Mo(110), with half a layer of O in threefold hollows (2×1), surface Mo atom (bonded to 2 O and 10 Mo, and to F of the adsorbate; 1.1 Å below the adsorbate-free surface's top heavy atom) beside adsorbed atomic F, coverage 0.89 per nm²
functional: r2SCAN ΔSCF on r2SCAN+rVV10 geometries
remark: its lab check passed, but had no case like this
EB(Mo 3d5/2) (EF = 0, calibrated to one experimental line): 228.40 eV
Mo 3d5/2 BE shift from the substrate signal: 0.51 eV
ΔBE_initial(Mo 3d5/2) vs. substrate peak: 0.63 eV
ΔBE_final(Mo 3d5/2) vs. substrate peak: -0.12 eV